First-principles data

Q: What does r2SCAN+rVV10 give for MnK2P2S6 (P2_1/c, No. 14)?
A: The incompressibility is 22 GPa.